Computed values

Compound & Case & Theory & Remark & Result \\
\hline
methylated amorphous SiO2 as a model for SiOCH, with 2.8 Si–CH3 nm⁻² and 1.4 OH nm⁻² & reaction C5HF6O2* + H2 → Hhfac + H* at a full inhibitor layer of hexafluoroacetylacetone (enol) (bound by Hhfac + OH* → C5HO2F6* + H2O; 0.7 per nm²), lateral cell area: 1.45 nm² & ωB97M-V//r²SCAN+rVV10 & r2SCAN+rVV10 missed its lab check on layers' densities and losses; one patch of a glass that a learned potential made; the slab may have a lower form & energy barrier with respect to the adsorbed state 1.93 eV; energy of the transition state with respect to the separated reactants 1.87 eV; ΔE_rxn (separated reactants → adsorbed products) 0.44 eV; reaction energy between isolated reactants and isolated products 1.08 eV; energy of desorption of the volatile product 0.64 eV \\
Si(111) terminated with one H per outermost Si atom & etch step (*Si)GeBr3 → *SiBr + GeBr2(g) (GeBr2 leaving), lateral cell area of 1.15 nm² & HSE06-D3(BJ)//r²SCAN+rVV10 with a CCSD(T) cluster correction & r2SCAN+rVV10 missed its lab check on barriers & barrier height 1.24 eV; reverse reaction barrier with the products still adsorbed 0.83 eV \\